When the reaction O-WF5* + H2O → O-WF4(OH)* + HF (co-reactant's ligand exchange; following O-H* + WF6 → O-WF5* + HF; the grafted W is bonded to one O of the surface) on α-cristobalite SiO2(101) with 4.9 single silanols per nm² (1.63 nm² cell) is calculated with transition-state theory on r²SCAN+rVV10 (remark: this method missed its lab check on barriers), the common logarithm of the rate constant in s⁻¹ for the adsorbed reactant to cross the barrier at 300 °C is 5.0 and the common logarithm of the rate constant in s⁻¹ for the adsorbed reactant to cross the barrier at 400 °C is 5.8.
When the reaction CH3* + H* → CH4(g) (recombinative desorption) at an atom of a step's edge and a top atom bonded to it (Si-CH3 and C-H) on H-covered 4H-SiC(000-1) with bilayer steps, apart from the reacting sites (2.62 nm² supercell) is calculated with transition-state theory on HSE06-D3(BJ)//r²SCAN+rVV10 (remark: r2SCAN+rVV10 missed its lab check on barriers), the base-10 logarithm of the barrier-crossing rate constant in s⁻¹ at 1100 °C is 1.4, the base-10 logarithm of the barrier-crossing rate constant in s⁻¹ at 1350 °C is 3.3 and the base-10 logarithm of the barrier-crossing rate constant in s⁻¹ at 1600 °C is 4.7.
We ran transition-state theory on r²SCAN+rVV10 on the reaction Si2H6(g) → SiH3* + SiH3* (dissociative adsorption) at two neighbouring rebonded atoms at a step's foot (bare Ge and bare Ge) on stepped silicon (001)-(2×1) surface, rebonded SB edge structure, all other surface sites capped by H (4.73 nm² supercell) (remark: this method missed its lab check on barriers) and found that its common logarithm of the rate constant in s⁻¹ for the adsorbed reactant to cross the barrier at 800 °C is 10.5 and its common logarithm of the rate constant in s⁻¹ for the adsorbed reactant to cross the barrier at 1000 °C is 10.7.
We ran transition-state theory on rev-vdW-DF2//r²SCAN+rVV10 on the reaction BH3(g) → BH2* + H* (dissociative adsorption) at facing atoms of two dimer rows (bare Si and bare Si) on clean Si(001)-2×1 (2.36 nm² cell) (remark: r2SCAN+rVV10 missed its lab check on barriers; the path was followed in a higher electronic state) and found that its common logarithm of the rate constant in s⁻¹ for the adsorbed reactant to cross the barrier at 400 °C is 8.3, its common logarithm of the rate constant in s⁻¹ for the adsorbed reactant to cross the barrier at 600 °C is 9.1, its common logarithm of the rate constant in s⁻¹ for the adsorbed reactant to cross the barrier at 800 °C is 9.7 and its common logarithm of the rate constant in s⁻¹ for the adsorbed reactant to cross the barrier at 1000 °C is 10.0.
We ran transition-state theory on HSE06-D3(BJ)//r²SCAN+rVV10 on the reaction H* + H* → H2(g) (recombinative desorption) at neighbouring atoms of two dimers in one row (Ge-H and Ge-H) on H-covered Ge(001) 2×1 with one Sb atom bonded to the first atom as its dimer partner (Sb left uncapped by H, simulation cell 2.56 nm² in area) (remark: r2SCAN+rVV10 missed its lab check on barriers) and found that its base-10 logarithm of the barrier-crossing rate constant in s⁻¹ at 300 °C is -1.5, its base-10 logarithm of the barrier-crossing rate constant in s⁻¹ at 400 °C is 0.7 and its base-10 logarithm of the barrier-crossing rate constant in s⁻¹ at 500 °C is 2.3.
We ran transition-state theory on HSE06-D3(BJ)//r²SCAN+rVV10 on the etch step (*Ge)3GeH + H2O(g) + H2O(g) → (*Ge)3Ge(OH) + H2(g) + H2O(g) (H2O replacing H, with a second H2O as the proton's relay) on (111) surface of germanium with every outermost atom terminated by a single hydrogen atom (cell area 1.25 nm²) (remark: r2SCAN+rVV10 missed its lab check on barriers) and found that its log10 of the rate constant in s⁻¹ for passage from the adsorbed state through the TS at 25 °C is -16.2, its log10 of the rate constant in s⁻¹ for passage from the adsorbed state through the TS at 250 °C is -5.0 and its log10 of the rate constant in s⁻¹ for passage from the adsorbed state through the TS at 600 °C is 0.8.
When the etch step *Al + *OH + HF(g) + NH3(g) → *Al-F + H2O(g) + NH3(g) (HF turning OH into H2O, with NH3 as the proton's relay) on OH-covered amorphous Al2O3 (7.2 nm⁻²) (1.11 nm² supercell) is calculated with transition-state theory on r²SCAN+rVV10 (remark: not checked against measurements; a barrierless path may exist; one patch of a glass that a learned potential made; the products lie above the transition state; the surface is metastable, as it has a lower form), the lg(k/s⁻¹) at 25 °C, reactant already adsorbed is 7.1, the lg(k/s⁻¹) at 250 °C, reactant already adsorbed is 9.5 and the lg(k/s⁻¹) at 600 °C, reactant already adsorbed is 10.7.
When the reaction O-H* + MoO2Cl2 → O-MoO2Cl* + HCl (first ligand exchange) on hydroxylated m-HfO2(001) with 7.6 bridging OH groups per nm² (1.06 nm² supercell) is calculated with transition-state theory on r²SCAN+rVV10 (remark: this method missed its lab check on barriers; a lower path may exist), the common logarithm of the rate constant in s⁻¹ for the adsorbed reactant to cross the barrier at 100 °C is -9.6, the common logarithm of the rate constant in s⁻¹ for the adsorbed reactant to cross the barrier at 200 °C is -4.6, the common logarithm of the rate constant in s⁻¹ for the adsorbed reactant to cross the barrier at 300 °C is -1.3 and the common logarithm of the rate constant in s⁻¹ for the adsorbed reactant to cross the barrier at 400 °C is 1.0.